First-principles data

Task: estimate the r²SCAN molecular dynamics result for the recoil ejection of AlF from the surface of initially clean α-Al₂O₃(0001) after substitution of O by 2 F (5.1 nm⁻²) (AlF (bridging ligands included) given a 16.07 eV kick normal to and out of the surface, 2 Al-O, 2 Al-F and 1 F-Al bonds to the surface, Al lying 1.70 Å below the top atom, 1.37 nm² lateral cell, 0 K, one MD run).
Answer: gain in potential energy (at 76.22 fs) 10.59 eV, gain in potential energy (at 92.31 fs) 11.57 eV, gain in potential energy (at 114.27 fs) 12.33 eV and gain in potential energy (at 153.56 fs) 11.60 eV

Task: estimate the r²SCAN molecular dynamics result for one impact of a neutral 25 eV Ar atom on bare TiN(100) surface (perpendicular impact 0.1 Å from the topmost atom (N), trajectory 0.10 Å from N at the top and 0.10 Å from Ti at −2.2 Å relative to the top, substrate T = 0 K, depth referenced to the highest host atom, negative values above it) (remark: one trajectory, not a mean).
Answer: gain in potential energy (at 54.3 fs) 16.51 eV, gain in potential energy (at 70.4 fs) 14.43 eV, gain in potential energy (at 83.9 fs) 13.73 eV, gain in potential energy (at 97.6 fs) 12.48 eV, gain in potential energy (at 124 fs) 7.11 eV and gain in potential energy (at 138.6 fs) 10.42 eV